Relaxed structures from a DFT study of interstitial H in amorphous In-Ge oxide (In:Ge = 5:1)

They can include metastable forms and reference structures, such as a clean host or a free molecule. Learned potentials proposed many of the starting structures, and made any amorphous part.

A periodic cell (Ge10HIn50O95, charge +1), relaxed in r2SCAN:
156
Lattice="12.8137 0 0 0 12.8137 0 0 0 12.8137" pbc="T T T"
In 1.334 1.358 0.005
In 9.026 11.059 0.001
O 12.325 5.475 0.148
O 9.593 8.935 0.28
In 3.128 10.956 0.527
O 4.465 3.198 0.668
O 4.8 6.503 0.724
O 6.314 8.641 0.726
In 11.137 0.709 0.768
O 1.925 6.851 0.8
O 8.28 6.36 0.933
O 12.109 2.591 1.136
In 12.533 10.63 1.099
In 1.244 4.853 1.236
O 0.204 12.699 1.186
O 12.739 8.607 1.33
In 4.464 1.247 1.419
O 10.6 11.411 1.437
In 8.017 2.263 1.848
In 8.222 8.406 1.775
O 4.401 11.904 1.793
O 2.414 1.306 1.913
O 6.748 4.228 1.933
O 9.4 3.969 2.017
Ge 5.163 7.845 1.96
O 8.178 10.564 1.951
O 3.839 9.026 2.081
In 6.433 11.577 2.098
In 4.696 4.622 2.16
O 1.753 10.589 2.163
Ge 8.178 5.194 2.274
O 6.395 0.869 2.37
In 1.78 8.287 2.394
O 9.85 1.273 2.459
O 2.686 4.433 2.683
In 11.223 3.143 2.874
O 0.019 4.585 3.045
O 6.608 7.647 2.999
O 4.25 6.62 3.145
In 1.149 12.643 3.072
In 9.723 10.972 3.335
O 4.607 2.492 3.409
In 2.414 2.634 3.611
O 9.203 8.715 3.646
O 12.205 11.491 3.648
In 3.743 10.656 3.71
O 5.842 10.461 3.818
O 8.336 5.846 3.872
O 0.508 1.695 3.981
O 7.582 2.409 4.027
O 0.78 7.254 4.045
Ge 5.961 1.719 4.25
Ge 0.031 5.663 4.429
O 2.749 12.347 4.402
O 11.142 6.106 4.535
O 8.452 12.202 4.497
In 9.226 1.316 4.798
O 10.41 3.059 4.779
O 5.537 4.913 4.755
Ge 4.6 6.415 4.841
O 2.779 9.077 4.769
In 7.492 7.837 4.852
O 5.439 0.194 4.988
In 10.561 8.057 5.113
In 9.546 4.921 5.348
O 10.496 10.29 5.287
Ge 11.922 11.324 5.358
In 6.672 11.365 5.532
O 2.615 2.562 5.725
O 5.52 7.696 5.651
O 3.179 6.29 5.804
In 1.024 8.468 5.822
H 8.791 9.976 5.834
O 0.613 4.874 5.887
O 11.557 0.125 5.987
In 0.563 1.672 6.043
O 5.896 2.374 6.035
O 8.958 7.049 6.104
Ge 6.125 4.095 6.233
O 7.92 9.665 6.171
O 0.466 10.584 6.168
In 3.649 0.162 6.26
O 4.553 10.83 6.501
In 2.838 4.416 6.63
O 7.768 4.549 6.616
O 11.963 8.105 6.561
In 3.892 8.781 6.592
O 8.826 1.479 6.912
O 1.744 0.298 7.08
O 10.363 4.822 7.337
O 4.952 4.578 7.448
O 12.308 2.438 7.599
O 2.083 8.229 7.585
O 7.035 11.81 7.617
In 10.547 0.579 7.822
In 12.426 4.571 7.952
In 0.896 11.487 8.025
In 6.695 1.04 8.091
In 9.045 3.345 8.138
In 8.72 6.56 8.107
O 4.62 0.345 8.235
O 1.916 4.647 8.412
In 8.506 10.238 8.422
O 6.579 6.732 8.642
O 4.502 8.893 8.578
In 5.181 11.002 8.56
O 10.024 11.537 8.564
In 11.667 8.241 8.686
O 9.579 8.381 8.651
O 12.605 6.458 8.762
O 7.104 2.868 8.89
O 12.302 12.738 9.038
In 1.815 6.743 9.077
O 12.619 10.019 9.174
In 6.058 4.689 9.333
O 10.111 1.954 9.359
O 8.589 5.007 9.41
Ge 5.846 8.136 9.405
O 6.827 9.594 9.397
O 2.472 11.243 9.366
In 0.06 1.819 9.633
O 12.77 3.861 10.028
O 2.124 1.807 10.117
In 3.381 0.193 10.234
O 7.377 0.415 10.226
O 4.63 3.519 10.315
In 11.225 11.402 10.35
In 2.517 3.858 10.457
O 3.013 5.893 10.575
O 5.038 11.628 10.562
In 1.423 9.985 10.705
O 1.255 7.896 10.845
O 9.42 10.148 10.827
O 5.219 7.646 10.946
O 11.187 7.796 10.969
In 8.997 1.648 11.081
O 8.393 7.247 11.156
Ge 9.643 8.469 11.387
Ge 6.244 12.606 11.414
O 6.764 4.948 11.485
In 8.877 5.163 11.463
O 12.351 1.448 11.661
O 9.958 3.51 11.768
O 12.567 10.684 11.812
O 10.004 12.749 11.895
O 5.082 0.98 12.033
In 5.81 3.063 11.961
In 12.045 3.633 12.002
In 3.259 7.363 12.002
O 2.973 9.451 12.048
O 2.497 12.539 12.13
In 6.556 6.889 12.34
O 1.568 3.485 12.438
In 12.73 7.405 12.416
O 7.621 2.143 12.597
O 7.024 11.773 12.734

A periodic cell (Ge10HIn50O95, charge +1), relaxed in HSE06:
156
Lattice="12.8137 0 0 0 12.8137 0 0 0 12.8137" pbc="T T T"
In 1.324 1.357 0.029
In 9.035 11.067 0.014
O 12.332 5.447 0.127
O 9.559 8.946 0.304
In 3.102 10.978 0.496
O 4.483 3.178 0.676
O 4.781 6.505 0.72
O 6.281 8.626 0.743
In 11.13 0.715 0.813
O 1.906 6.836 0.784
O 8.217 6.405 0.982
O 12.077 2.604 1.127
In 12.522 10.64 1.087
In 1.234 4.836 1.216
O 0.195 12.709 1.205
O 12.708 8.61 1.274
In 4.461 1.23 1.422
O 10.599 11.409 1.472
In 7.972 2.277 1.84
In 8.184 8.434 1.795
O 4.401 11.866 1.758
O 2.426 1.289 1.917
O 9.342 4.006 1.97
O 6.715 4.242 1.959
Ge 5.148 7.821 1.972
O 8.169 10.583 1.952
In 4.667 4.612 2.141
O 3.807 8.97 2.131
O 1.731 10.559 2.103
In 6.427 11.59 2.082
O 6.375 0.862 2.348
Ge 8.13 5.22 2.288
In 1.722 8.287 2.33
O 9.815 1.319 2.435
O 2.664 4.4 2.646
In 11.152 3.25 2.8
O 12.81 4.621 3.036
O 6.584 7.704 3.03
In 1.188 12.617 3.077
O 4.298 6.564 3.15
In 9.706 10.957 3.345
O 4.593 2.476 3.425
In 2.418 2.631 3.621
O 9.188 8.725 3.66
In 3.772 10.581 3.693
O 12.272 11.476 3.66
O 5.862 10.507 3.821
O 8.319 5.853 3.883
O 0.588 1.631 4.018
O 7.552 2.391 4.009
O 0.779 7.29 4.027
Ge 5.937 1.737 4.29
Ge 0.018 5.703 4.416
O 2.793 12.259 4.382
O 11.13 6.142 4.511
O 8.494 12.218 4.505
O 10.381 3.111 4.703
In 9.224 1.356 4.757
O 5.555 4.904 4.792
Ge 4.631 6.4 4.85
O 2.816 9.085 4.85
In 7.499 7.837 4.86
O 5.461 0.204 5.025
In 10.562 8.072 5.117
In 9.553 4.946 5.347
O 10.527 10.292 5.259
Ge 11.962 11.312 5.354
In 6.717 11.392 5.522
O 2.575 2.648 5.723
O 5.537 7.682 5.661
O 3.206 6.29 5.796
In 1.054 8.449 5.84
H 8.82 9.994 5.829
O 0.594 4.967 5.891
O 11.627 0.084 6.036
O 5.908 2.39 6.047
In 0.626 1.649 6.065
O 8.963 7.065 6.107
O 7.954 9.694 6.175
O 0.471 10.552 6.196
Ge 6.136 4.1 6.264
In 3.674 12.811 6.259
O 11.977 8.111 6.547
O 4.609 10.801 6.533
In 2.829 4.454 6.643
O 7.779 4.565 6.609
In 3.916 8.756 6.626
O 8.904 1.501 6.857
O 1.791 0.244 7.058
O 10.362 4.806 7.329
O 4.964 4.596 7.467
O 12.362 2.439 7.594
O 2.109 8.174 7.599
O 7.059 11.834 7.615
In 10.55 0.57 7.813
In 12.42 4.568 7.944
In 0.862 11.49 8.031
In 6.649 1.031 8.125
In 9.039 3.328 8.103
In 8.706 6.556 8.093
O 4.618 0.297 8.241
O 1.917 4.659 8.423
In 8.53 10.223 8.408
O 9.58 8.367 8.63
O 4.533 8.911 8.595
In 5.249 10.993 8.572
O 10.003 11.553 8.597
O 6.584 6.744 8.663
In 11.659 8.233 8.665
O 7.083 2.873 8.806
O 12.582 6.452 8.765
O 12.293 12.747 9.044
In 1.785 6.725 9.097
O 12.585 10.009 9.174
O 10.059 1.936 9.34
In 6.076 4.687 9.332
O 8.551 4.994 9.372
Ge 5.86 8.142 9.425
O 6.855 9.591 9.392
O 2.399 11.243 9.397
In 0.096 1.818 9.626
O 2.16 1.818 10.045
O 12.748 3.849 10.008
In 3.351 0.164 10.21
O 7.35 0.456 10.242
O 4.654 3.545 10.334
In 11.222 11.4 10.35
In 2.544 3.851 10.456
O 2.976 5.891 10.6
O 5.038 11.643 10.558
In 1.384 9.963 10.707
O 1.235 7.89 10.846
O 9.443 10.138 10.855
O 5.23 7.651 10.959
O 11.175 7.791 10.992
In 9.011 1.642 11.091
O 8.411 7.232 11.19
In 8.868 5.149 11.408
Ge 9.646 8.466 11.426
Ge 6.237 12.613 11.425
O 6.773 4.951 11.489
O 12.381 1.46 11.652
O 9.962 3.525 11.727
O 12.565 10.716 11.807
O 10.011 12.766 11.936
In 5.813 3.062 11.97
In 12.044 3.618 11.973
In 3.253 7.364 12.005
O 5.098 0.98 12.062
O 2.934 9.443 12.062
O 2.505 12.577 12.128
O 1.578 3.467 12.426
In 6.553 6.883 12.357
In 12.717 7.372 12.4
O 7.631 2.175 12.586
O 7.038 11.767 12.715

A periodic cell (Ge10HIn50O95, charge -1), relaxed in r2SCAN:
156
Lattice="12.8137 0 0 0 12.8137 0 0 0 12.8137" pbc="T T T"
O 12.301 5.525 0.135
In 9.047 11.103 0.068
O 9.651 8.922 0.372
In 3.245 10.962 0.51
O 4.456 3.231 0.623
In 11.162 0.778 0.713
O 4.805 6.533 0.699
O 6.321 8.662 0.731
O 1.913 6.859 0.79
O 8.226 6.443 0.934
O 12.188 2.688 1.135
In 1.191 4.861 1.244
In 12.528 10.687 1.176
O 0.211 12.758 1.177
In 4.459 1.262 1.354
O 12.779 8.659 1.35
O 10.603 11.484 1.534
In 7.964 2.378 1.76
In 8.216 8.457 1.833
O 4.483 11.941 1.791
O 2.433 1.36 1.894
O 9.364 4.101 1.898
O 6.717 4.29 1.913
O 8.169 10.584 1.948
Ge 5.177 7.87 1.958
O 3.828 9.019 2.029
In 4.66 4.643 2.129
O 1.844 10.646 2.126
O 9.789 1.436 2.181
O 6.356 1.005 2.325
Ge 8.133 5.281 2.267
In 6.526 11.713 2.348
In 1.8 8.295 2.396
O 2.652 4.451 2.662
In 11.129 3.252 2.772
O 12.775 4.651 3.043
O 6.589 7.695 3.042
In 1.208 12.706 3.043
O 4.244 6.629 3.113
O 4.601 2.572 3.408
In 9.641 11.078 3.451
In 2.434 2.667 3.629
O 9.166 8.815 3.704
In 3.673 10.677 3.662
O 12.477 11.385 3.656
O 5.728 10.407 3.835
O 8.312 5.91 3.856
O 0.569 1.706 4.022
O 7.585 2.45 4
O 0.792 7.269 4.033
Ge 5.958 1.759 4.221
O 8.008 12.215 4.204
H 10.468 0.061 4.317
Ge 12.795 5.714 4.435
O 2.741 12.371 4.435
O 11.116 6.228 4.537
In 9.211 1.295 4.693
O 10.336 3.152 4.667
O 5.541 4.935 4.734
Ge 4.558 6.411 4.817
O 2.808 9.056 4.755
O 5.4 0.234 4.943
In 7.424 8.014 4.929
In 10.5 8.178 5.193
In 9.535 4.996 5.306
O 10.588 10.381 5.297
Ge 12.101 11.273 5.341
In 6.59 11.318 5.546
O 2.658 2.574 5.745
O 3.092 6.201 5.685
O 5.438 7.663 5.68
In 1.066 8.398 5.836
O 0.565 4.92 5.891
O 5.912 2.401 6.025
In 0.643 1.636 6.083
O 8.919 7.077 6.095
Ge 6.142 4.125 6.202
O 0.605 10.486 6.203
In 3.682 0.178 6.277
O 7.62 9.623 6.253
O 11.964 12.766 6.275
O 7.782 4.567 6.598
O 11.978 8.109 6.578
In 3.925 8.867 6.592
O 4.524 10.911 6.559
In 2.863 4.412 6.652
O 8.908 1.478 6.836
O 1.847 0.351 7.205
O 10.371 4.851 7.308
O 4.976 4.624 7.423
O 12.356 2.468 7.591
O 2.168 8.158 7.571
O 7.042 11.906 7.585
In 10.548 0.513 7.794
In 12.432 4.597 7.921
In 0.849 11.541 8.02
In 6.689 1.084 8.095
In 9.079 3.344 8.076
In 8.748 6.575 8.091
In 8.507 10.177 8.092
O 4.64 0.381 8.296
O 1.937 4.661 8.424
O 6.612 6.776 8.637
O 9.612 8.393 8.603
O 4.562 8.969 8.574
In 5.285 11.047 8.589
O 9.971 11.499 8.564
In 11.683 8.256 8.7
O 7.132 2.909 8.846
O 12.624 6.469 8.777
In 1.829 6.757 9.102
O 12.265 12.745 9.115
O 12.604 10.042 9.193
O 10.11 1.942 9.31
In 6.096 4.738 9.296
O 8.604 5.01 9.382
Ge 5.912 8.205 9.391
O 6.929 9.637 9.378
O 2.408 11.285 9.403
In 0.04 1.838 9.626
O 12.766 3.884 10.009
In 3.386 0.196 10.225
O 7.36 0.468 10.217
O 2.103 1.815 10.189
O 4.633 3.562 10.243
In 11.173 11.376 10.364
In 2.521 3.877 10.454
O 3.02 5.914 10.6
O 5.066 11.623 10.602
In 1.392 10.036 10.743
O 1.262 7.934 10.847
O 5.248 7.699 10.919
O 9.449 10.162 10.942
In 9.005 1.658 11.048
O 11.204 7.819 10.992
O 8.437 7.266 11.171
O 6.757 5 11.448
In 8.871 5.168 11.438
Ge 6.269 12.633 11.435
Ge 9.676 8.491 11.476
O 12.346 1.499 11.672
O 9.979 3.528 11.72
In 5.785 3.107 11.898
O 12.539 10.697 11.863
O 10.014 12.769 11.875
O 5.078 1.022 11.99
In 12.058 3.683 11.984
In 3.278 7.395 12.013
O 2.991 9.475 12.027
O 2.547 12.564 12.157
In 6.572 6.942 12.325
O 1.578 3.534 12.42
In 12.75 7.458 12.436
O 7.606 2.256 12.505
In 1.359 1.394 12.787
O 7.072 11.897 12.783

A periodic cell (Ge10HIn50O95, charge -1), relaxed in HSE06:
156
Lattice="12.8137 0 0 0 12.8137 0 0 0 12.8137" pbc="T T T"
In 1.351 1.405 0.011
O 12.321 5.496 0.113
In 9.048 11.11 0.074
O 9.606 8.934 0.391
In 3.213 10.989 0.486
O 4.48 3.21 0.641
In 11.168 0.782 0.722
O 4.787 6.53 0.701
O 1.897 6.847 0.776
O 6.286 8.645 0.758
O 8.173 6.485 0.984
O 12.19 2.699 1.12
In 1.195 4.842 1.226
In 12.519 10.696 1.159
O 0.209 12.766 1.195
O 12.751 8.664 1.293
In 4.464 1.239 1.352
O 10.603 11.481 1.54
In 7.947 2.381 1.761
O 9.335 4.128 1.846
O 4.488 11.906 1.757
O 2.453 1.341 1.907
O 6.71 4.288 1.933
In 8.177 8.483 1.856
O 8.157 10.609 1.948
Ge 5.163 7.838 1.979
O 9.79 1.477 2.14
In 4.655 4.613 2.139
O 3.797 8.96 2.093
O 1.826 10.616 2.082
O 6.342 0.993 2.325
Ge 8.114 5.291 2.273
In 1.744 8.295 2.338
In 6.515 11.718 2.363
O 2.643 4.41 2.631
In 11.096 3.328 2.703
O 12.758 4.699 3.021
In 1.236 12.687 3.05
O 4.3 6.562 3.127
O 6.567 7.744 3.08
O 4.611 2.571 3.433
In 9.625 11.085 3.45
In 2.456 2.658 3.645
In 3.685 10.607 3.649
O 9.142 8.834 3.718
O 12.524 11.38 3.667
O 8.315 5.904 3.856
O 5.736 10.443 3.857
O 0.635 1.665 4.045
O 7.591 2.416 3.984
O 0.797 7.305 4.024
Ge 5.963 1.761 4.246
O 8.022 12.224 4.221
H 10.49 0.071 4.252
Ge 12.788 5.751 4.419
O 2.78 12.302 4.406
O 11.111 6.265 4.52
O 10.331 3.197 4.594
In 9.256 1.317 4.664
O 5.577 4.926 4.772
Ge 4.594 6.387 4.836
O 2.828 9.072 4.837
In 7.418 8.048 4.949
O 5.407 0.244 4.975
In 10.494 8.194 5.184
In 9.55 5.014 5.295
O 10.605 10.387 5.259
Ge 12.108 11.283 5.336
In 6.614 11.347 5.56
O 3.124 6.172 5.68
O 5.445 7.654 5.697
O 2.634 2.62 5.753
O 0.542 4.983 5.883
In 1.074 8.409 5.85
O 5.945 2.404 6.029
In 0.67 1.627 6.093
O 8.915 7.098 6.086
Ge 6.167 4.117 6.229
O 0.579 10.485 6.228
In 3.681 0.067 6.265
O 7.623 9.65 6.274
O 11.955 12.767 6.272
O 7.804 4.579 6.591
O 11.976 8.129 6.561
In 3.938 8.847 6.625
O 4.561 10.886 6.593
In 2.882 4.42 6.678
O 9.015 1.508 6.776
O 1.854 0.295 7.16
O 10.371 4.84 7.295
O 4.998 4.615 7.443
O 12.41 2.481 7.591
O 2.178 8.119 7.575
O 7.041 11.941 7.604
In 10.54 0.499 7.797
In 12.43 4.602 7.906
In 9.077 3.324 8.037
In 0.817 11.54 8.029
In 6.606 1.083 8.149
In 8.731 6.563 8.062
In 8.513 10.165 8.106
O 4.604 0.35 8.301
O 1.944 4.674 8.433
O 9.604 8.37 8.589
O 4.576 8.972 8.597
In 5.318 11.037 8.602
O 9.959 11.496 8.576
O 6.612 6.781 8.66
In 11.667 8.251 8.676
O 7.115 2.914 8.768
O 12.608 6.473 8.769
In 1.807 6.747 9.112
O 12.251 12.758 9.112
O 12.573 10.03 9.196
O 10.057 1.926 9.297
In 6.119 4.734 9.302
O 8.574 5 9.345
Ge 5.916 8.203 9.413
O 6.934 9.633 9.382
O 2.342 11.287 9.432
In 0.071 1.841 9.618
O 12.741 3.876 9.991
O 2.135 1.835 10.102
In 3.352 0.178 10.208
O 7.329 0.512 10.231
O 4.663 3.584 10.269
In 2.552 3.875 10.45
In 11.168 11.376 10.363
O 2.992 5.919 10.616
O 5.058 11.648 10.593
In 1.358 10.011 10.745
O 1.247 7.928 10.847
O 5.261 7.7 10.94
O 11.192 7.816 11.018
O 9.469 10.152 10.964
In 9.011 1.655 11.057
O 8.45 7.25 11.206
In 8.87 5.159 11.383
Ge 6.259 12.642 11.443
O 6.772 5 11.457
Ge 9.674 8.486 11.51
O 12.377 1.504 11.666
O 9.983 3.541 11.687
In 5.794 3.109 11.92
O 12.543 10.736 11.855
O 10.02 12.779 11.888
O 5.095 1.026 12.021
In 12.059 3.671 11.956
In 3.278 7.393 12.018
O 2.955 9.469 12.049
O 2.557 12.614 12.16
In 6.57 6.933 12.35
O 1.599 3.516 12.404
In 12.744 7.423 12.418
O 7.617 2.272 12.506
O 7.085 11.886 12.756

A periodic cell (Ge10HIn50O95, charge +1), relaxed in r2SCAN:
156
Lattice="12.8137 0 0 0 12.8137 0 0 0 12.8137" pbc="T T T"
O 12.356 5.449 0.183
O 9.589 8.89 0.346
In 3.093 10.954 0.524
In 11.196 0.696 0.554
O 4.463 3.191 0.705
O 4.875 6.542 0.764
O 1.984 6.803 0.782
O 6.396 8.71 0.855
O 8.315 6.317 0.968
In 12.597 10.588 0.992
O 12.073 2.553 1.129
O 10.7 11.422 1.139
O 0.235 12.68 1.176
In 1.281 4.828 1.26
O 12.809 8.576 1.281
In 4.496 1.222 1.444
O 4.377 11.87 1.796
O 2.43 1.28 1.915
In 8.003 2.169 1.852
O 6.768 4.159 1.948
In 8.31 8.425 1.929
O 9.408 3.825 2.019
Ge 5.211 7.857 2.034
O 8.29 10.678 1.972
In 6.398 11.434 1.999
O 3.85 9.017 2.101
In 4.731 4.622 2.185
O 1.719 10.583 2.195
Ge 8.22 5.108 2.276
O 6.419 0.758 2.381
O 9.807 1.014 2.355
In 1.818 8.236 2.387
O 2.713 4.402 2.714
In 11.269 3.094 2.891
In 9.796 11.735 2.99
O 0.028 4.556 3.055
O 6.634 7.612 3.089
In 1.122 12.616 3.06
O 4.245 6.611 3.16
O 4.627 2.425 3.418
In 2.432 2.588 3.612
In 3.743 10.655 3.718
O 11.889 11.518 3.687
O 9.161 8.727 3.799
O 5.845 10.427 3.791
O 8.385 5.762 3.854
O 0.479 1.658 3.971
O 7.593 2.313 4.038
O 0.81 7.211 4.033
Ge 5.963 1.646 4.268
Ge 0.034 5.639 4.443
O 2.718 12.341 4.395
O 11.154 6.091 4.574
O 8.685 12.168 4.721
O 10.419 3.026 4.769
O 5.499 4.869 4.765
O 2.779 9.077 4.775
Ge 4.556 6.375 4.863
O 5.443 0.131 5.003
In 9.194 1.375 5.01
In 7.424 8 4.977
In 10.477 8.027 5.177
In 9.537 4.919 5.368
Ge 11.795 11.377 5.428
H 9.576 10.811 5.508
In 6.686 11.303 5.534
O 2.612 2.506 5.718
O 5.436 7.645 5.702
O 3.11 6.211 5.778
In 1.025 8.471 5.783
O 10.392 10.332 5.803
O 0.602 4.802 5.884
O 11.485 0.191 6.036
In 0.545 1.671 6.043
O 5.902 2.336 6.047
O 8.884 6.991 6.131
O 0.409 10.629 6.075
Ge 6.114 4.067 6.24
In 3.627 0.127 6.273
O 7.627 9.611 6.295
O 11.968 8.125 6.516
O 4.498 10.847 6.518
In 2.825 4.358 6.629
O 7.758 4.49 6.631
In 3.896 8.804 6.626
O 8.778 1.513 7.046
O 1.71 0.28 7.073
O 10.375 4.787 7.331
O 4.937 4.54 7.458
O 12.335 2.444 7.616
O 2.078 8.237 7.562
O 7.012 11.898 7.595
In 10.492 0.555 7.915
In 12.427 4.559 7.953
In 0.859 11.462 7.991
In 6.645 1.094 8.117
In 8.664 6.578 8.142
O 4.578 0.362 8.245
In 9.041 3.384 8.205
In 8.489 10.167 8.161
O 1.927 4.626 8.419
In 5.249 11.013 8.543
O 9.595 8.368 8.611
O 4.505 8.915 8.624
O 9.925 11.524 8.609
O 12.646 6.452 8.722
O 6.542 6.731 8.705
In 11.659 8.201 8.656
O 7.095 2.905 8.973
In 1.859 6.73 9.043
O 12.277 12.714 9.036
O 12.607 9.98 9.12
O 2.438 11.225 9.323
O 10.146 1.995 9.397
In 5.988 4.704 9.374
Ge 5.87 8.184 9.447
O 6.882 9.618 9.388
O 8.642 5.039 9.453
In 0.052 1.806 9.623
O 12.792 3.857 10.048
O 2.103 1.796 10.143
In 3.344 0.166 10.174
O 7.314 0.445 10.228
O 4.602 3.477 10.341
In 11.198 11.329 10.311
In 2.502 3.859 10.46
O 3.106 5.895 10.531
O 5.004 11.629 10.544
In 1.448 9.937 10.646
O 1.294 7.854 10.813
O 9.491 10.068 10.869
O 5.279 7.743 11.026
O 11.214 7.732 10.992
In 8.943 1.66 11.056
O 8.41 7.235 11.185
Ge 6.204 12.598 11.409
O 6.728 4.973 11.511
In 8.847 5.139 11.515
Ge 9.689 8.412 11.463
O 12.39 1.44 11.661
O 12.623 10.684 11.731
O 9.956 3.495 11.788
O 9.956 12.746 11.766
In 5.798 3.066 11.988
In 12.044 3.637 12.008
In 3.32 7.35 11.996
O 5.082 0.965 12.094
O 2.934 9.426 12.077
O 2.503 12.518 12.101
In 6.622 6.952 12.406
In 12.79 7.351 12.391
O 1.579 3.475 12.452
O 7.606 2.138 12.602
In 9.001 11.023 12.725
O 6.994 11.7 12.684
In 1.399 1.351 12.8

A periodic cell (Ge10HIn50O95, charge +1), relaxed in HSE06:
156
Lattice="12.8137 0 0 0 12.8137 0 0 0 12.8137" pbc="T T T"
In 1.403 1.348 0.007
O 12.37 5.427 0.164
O 9.555 8.896 0.366
In 3.079 10.975 0.493
In 11.204 0.702 0.562
O 4.481 3.167 0.713
O 4.859 6.54 0.759
O 1.969 6.791 0.771
O 6.371 8.688 0.868
O 8.256 6.356 1.024
In 12.594 10.598 0.967
O 12.042 2.57 1.128
O 10.71 11.424 1.138
In 1.277 4.814 1.244
O 12.787 8.583 1.227
O 0.239 12.689 1.19
In 4.501 1.205 1.451
In 7.969 2.169 1.839
O 4.384 11.829 1.763
O 2.449 1.261 1.92
In 8.281 8.446 1.949
O 9.351 3.852 1.983
O 6.737 4.166 1.974
Ge 5.203 7.833 2.044
O 8.296 10.699 1.977
In 6.409 11.457 1.99
O 1.702 10.564 2.147
In 4.704 4.614 2.16
O 3.823 8.961 2.15
O 6.406 0.754 2.342
O 9.766 1.014 2.281
Ge 8.171 5.126 2.296
In 1.767 8.24 2.327
O 2.697 4.365 2.68
In 11.203 3.213 2.825
O 0.009 4.596 3.046
In 9.803 11.776 2.973
O 6.615 7.664 3.12
In 1.155 12.596 3.061
O 4.299 6.554 3.165
O 4.619 2.406 3.44
In 2.441 2.578 3.622
In 3.767 10.596 3.696
O 11.884 11.542 3.698
O 9.149 8.697 3.81
O 5.861 10.475 3.789
O 8.367 5.743 3.877
O 0.561 1.596 4.01
O 7.572 2.281 4.024
O 0.805 7.253 4.015
Ge 5.943 1.672 4.321
Ge 0.027 5.682 4.432
O 2.755 12.267 4.379
O 11.145 6.114 4.556
O 10.383 3.046 4.696
O 8.722 12.195 4.713
O 5.523 4.86 4.806
O 2.806 9.101 4.849
Ge 4.593 6.36 4.871
O 5.468 0.144 5.041
In 9.183 1.403 5.005
In 7.434 8.004 4.994
In 10.476 8.032 5.179
In 9.546 4.931 5.376
Ge 11.797 11.385 5.43
H 9.588 10.826 5.488
In 6.714 11.315 5.53
O 2.587 2.575 5.72
O 5.452 7.635 5.715
O 3.138 6.211 5.761
In 1.045 8.477 5.794
O 10.394 10.344 5.788
O 0.596 4.891 5.883
O 11.518 0.178 6.081
In 0.605 1.647 6.066
O 5.924 2.355 6.07
O 8.892 6.996 6.145
O 0.395 10.626 6.091
Ge 6.124 4.08 6.28
O 7.642 9.627 6.292
In 3.65 12.811 6.275
O 11.977 8.139 6.496
O 4.551 10.815 6.549
In 2.808 4.396 6.632
O 7.768 4.507 6.641
In 3.912 8.782 6.652
O 8.804 1.518 7.029
O 1.753 0.231 7.056
O 10.399 4.724 7.301
O 4.94 4.555 7.478
O 12.41 2.448 7.621
O 2.094 8.191 7.567
O 7.035 11.911 7.595
In 10.478 0.54 7.92
In 12.432 4.553 7.945
In 0.827 11.467 7.997
In 6.632 1.091 8.13
In 8.626 6.599 8.14
O 4.588 0.329 8.242
In 9.037 3.38 8.19
In 8.502 10.16 8.151
O 1.926 4.646 8.422
In 11.649 8.198 8.628
O 9.594 8.365 8.595
O 4.523 8.927 8.639
In 5.304 11.008 8.553
O 9.915 11.52 8.625
O 12.616 6.447 8.724
O 6.536 6.732 8.737
O 7.078 2.919 8.924
O 12.264 12.719 9.043
In 1.824 6.721 9.059
O 12.581 9.97 9.115
O 2.381 11.224 9.342
O 10.11 1.982 9.382
In 5.976 4.696 9.378
O 8.662 5.049 9.416
O 6.899 9.604 9.38
Ge 5.869 8.187 9.47
In 0.076 1.799 9.625
O 12.799 3.841 10.046
In 3.326 0.145 10.145
O 2.127 1.798 10.086
O 7.301 0.474 10.238
In 11.193 11.321 10.309
O 4.602 3.504 10.369
In 2.501 3.853 10.456
O 5.008 11.644 10.535
O 3.052 5.896 10.558
In 1.422 9.922 10.643
O 1.271 7.857 10.811
O 9.51 10.057 10.898
O 5.282 7.739 11.041
O 11.198 7.725 11.018
In 8.954 1.652 11.064
O 8.423 7.217 11.221
Ge 6.205 12.601 11.413
O 6.739 4.97 11.502
In 8.841 5.124 11.46
Ge 9.687 8.406 11.499
O 12.411 1.446 11.669
O 12.63 10.716 11.717
O 9.965 3.508 11.753
O 9.966 12.752 11.778
In 5.798 3.06 11.992
In 12.046 3.626 11.991
In 3.312 7.35 12
O 5.107 0.961 12.118
O 2.902 9.42 12.09
O 2.518 12.55 12.092
In 6.62 6.939 12.422
In 12.778 7.326 12.374
O 1.589 3.454 12.451
O 7.619 2.177 12.585
In 9.011 11.029 12.734
O 7.009 11.689 12.664
